{"compound": "a Si vacancy near the interface of HfSiO4 on Si(001)", "system": "1.8 Å into the Si from interface 1, the upper (001) face of Si against HfSiO4, at a site bonded to 4 Si", "method": "DFT (r2SCAN)", "remark": "one site in one model; a metastable level in HSE06; a nearby site is lower; a lower state of another sort isn't counted; the defect moves or rebonds away from this site; includes a wider rearrangement of the stack; its rebonding leaves an atom further out short of a bond; not converged with the cell's size; the same calculation in HSE06 missed its lab check", "0/-1 CTL with respect to the VBM of Si [eV]": 0.47}
{"compound": "an NbOI2-type monolayer of NbOCl2", "system": "at -2% strain along the metal-oxygen chain axis with the other axis held, relaxed from a polar start", "method": "DFT (r2SCAN)", "remark": "not checked against measurements", "valence band edge referenced to the upper vacuum level [eV]": -6.341, "E_CBM − E_vac (top side) [eV]": -5.317}
{"compound": "H/Si(111) (1 ML, one H on each top Si)", "system": "C atom (in C2H2F3O2; bonded to H, 2 O and C) of reacted CF3COOH (turned into C2H2F3O2 (with H from the slab, on Si)), θ = 0.87 nm⁻²", "method": "r2SCAN+rVV10", "remark": "other products may be lower", "internuclear distance of the carbon-hydrogen bond [angstrom]": 1.10, "shortest C–O bond [angstrom]": 1.39, "largest bond length d(C–O) [angstrom]": 1.40, "r(C-C) [angstrom]": 1.53, "Δz above the uppermost heavy atom of the adsorbate-free surface [angstrom]": 2.6}
{"compound": "boron replacing a dangling-bond silicon atom back-bonded to three silicon atoms close to the Si(001)–Al2O3 interface", "system": "depth 0.9 Å in the Si, upper (001) face against Al2O3, interface 1", "method": "hybrid DFT (HSE06)", "remark": "one site in one model; this method missed its lab check", "isotropic HFCC (11B) of the atom with the largest spin population, charge state -1 [MHz]": 40.0}
{"compound": "zinc-blende ZnS", "space_group": "F-43m", "system": "Ag_Zn-Va_Zn, charge -1, atom: S with 1 S at 2.15 Å and 2 Zn at 2.38 Å, 1.8 Å from the defect", "method": "r2SCAN ΔSCF", "remark": "such values missed their lab check, which had only other elements", "EB(S 2p) − EB(S 2p, perfect crystal) [eV]": 0.33, "initial-state S 2p binding-energy shift with respect to the pristine crystal [eV]": 0.43, "core-hole screening component of the sulfur 2p XPS chemical shift vs. the defect-free crystal [eV]": -0.10}
{"compound": "RuSi", "space_group": "Pm-3m", "system": "free-standing 0.96 nm diameter [110] nanowire, 24 atoms per repeat, as Ru12Si12, 300 K, current along the wire", "method": "PBEsol + non-self-consistent spin-orbit coupling on rescaled r2SCAN geometries", "remark": "not checked against measurements", "G_ball [G₀]": 6.97, "Sharvin conductance per unit cross section GSh/A [×10¹⁵ S/m²]": 0.751, "Sharvin conductance per unit area relative to the bulk value": 1.74, "σ/σ_bulk (same constant τ)": 0.921}
{"compound": "aluminium nitride", "system": "Zn_Al center, charge +1, spin 1, about Cs symmetry, nucleus: N with 3 Al at 1.91 Å and 1 Zn at 2.15 Å, with the most spin, mean of 2 alike", "method": "hybrid DFT (HSE06)", "nitrogen-14 hyperfine interaction tensor eigenvalue closest to zero [MHz]": -5.34, "¹⁴N HFC principal value Aii (second largest in magnitude) [MHz]": -6.48, "largest-magnitude principal value of the ¹⁴N hyperfine tensor [MHz]": 33.9, "core-polarization contribution to the ¹⁴N isotropic hyperfine coupling constant [MHz]": -13.8}
{"compound": "gallium mononitride", "system": "Cd_Ga-Zn_Ga, charge -1, spin 1/2, about C1 symmetry, nucleus: Ga with 4 N at 1.92 to 1.95 Å, 3.54 Å from the atom with the most spin", "method": "DD-PBE0 on HSE06 geometries", "remark": "the isotropic part lacks core polarization", "isotropic hyperfine parameter a(⁶⁹Ga) [MHz]": -18.7, "dipolar hyperfine coupling T(⁶⁹Ga) (A∥ = A_iso + 2T) [MHz]": 0.35}
{"compound": "monoclinic ZrO2", "space_group": "P21/c", "system": "Ag on Zr's site, net spin 1 μB at charge -2 and 0 μB at charge -3", "method": "DFT (r2SCAN)", "remark": "the host also self-traps holes; such barriers missed their lab check, and real ones can be far lower", "activation barrier for capture of a hole at charge -3, Marcus model [eV]": 0.36}
{"compound": "OH-terminated α-cristobalite SiO2(101) with 4.9 OH nm⁻² as single silanols", "system": "reaction O-SiH2(NHtBu)* + HCOOH → O-SiH2(O2CH)* + tBuNH2 (co-reactant's ligand exchange; following O-H* + SiH2(NHtBu)2 → O-SiH2(NHtBu)* + tBuNH2; the grafted Si is bonded to one O of the surface), in-plane supercell area of 1.63 nm²", "method": "r2SCAN+rVV10", "final-state Si–O bond length (new bond) [angstrom]": 1.69}
{"compound": "N2 as a molecular interstitial in an amorphous oxide with cation composition Ga:Zn = 1:1", "method": "HISS", "remark": "a learned potential made the glass; not checked against measurements; a lower hop is often missed; one hop doesn't show how mobile it is", "σ of the lowest single-hop migration energy Em of N2 over void-adjacent sites (q = 0) [eV]": 0.45}
{"compound": "amorphous GeS2", "system": "reaction S-S + CH3OH → S-OCH3 + H-S of one molecule with one S-S bond, at one 2.05 Å bond picked as typical, with the attacked S bonded to 1 S and 1 Ge, and the leaving S to 1 S and 1 Ge at an angle of 101° to the bond", "method": "r2SCAN+rVV10", "remark": "not checked against measurements; a learned potential made the glass", "energy of the molecular precursor state relative to the gas-phase molecule plus the empty glass [eV]": -0.29}
{"compound": "bare Mo(110)", "system": "ordered monolayer of the thiol C6HF5S (R-SH → RS* + ½ H2, R = pentafluorophenyl)", "method": "optB88-vdW on rev-vdW-DF2 geometries", "remark": "this kind of calculation missed its lab check; at one density or more, a packing with broken molecules is lower, so the layer may not last", "surface density that minimises the energy per adsorbed molecule (2.86, 3.58 and 4.09 compared) [molecules/nm²]": 3.58}
{"compound": "AlH(CH3)2(ads) → Al(CH3)2(ads) + H(ads) on Al3Ti(110) (Al termination, F precoverage 15.0 nm⁻²)", "system": "in-plane cell area 1.4 nm²", "method": "r2SCAN+rVV10//rev-vdW-DF2", "remark": "the same calculation in rev-vdW-DF2 missed its lab check on clean surfaces' barriers; the surface itself rearranges; the layer has a lower arrangement that the search missed; the saddle has no imaginary mode on a rigid slab; may include a further rebuilding of the surface", "reverse activation barrier from the separately adsorbed products [eV]": 1.75}
{"compound": "H-terminated Si(111) except at the reaction site", "system": "reaction I* + H* → HI(g) (recombinative desorption) at two neighbouring top atoms (Ge-I and Ge-H), A = 1.15 nm² per surface cell", "method": "RPBE//r2SCAN+rVV10", "remark": "not checked against measurements", "E_rxn to fully separated products [eV]": 2.22}
{"compound": "an NbOI2-type monolayer of NbOI2", "system": "at -2% strain along the halogen-bridged axis with the other axis held, relaxed from a polar start", "method": "r2SCAN+rVV10", "remark": "not checked against measurements", "shortest Nb–O interatomic distance for Nb with 6 neighbours [angstrom]": 1.84, "maximum Nb-O distance for Nb with 6 neighbors [angstrom]": 2.06, "shortest Nb–I interatomic distance for Nb with 6 neighbours [angstrom]": 2.78, "maximum Nb-I distance for Nb with 6 neighbors [angstrom]": 2.88}